Calculated properties

- BiPRh₂S₂ [P2₁]: DFT-LDA (remark: doubtful: it includes the strain energy of another functional's geometry) energy of mixing from RhBiS and RhPS in the P213 structure 104.4 meV/atom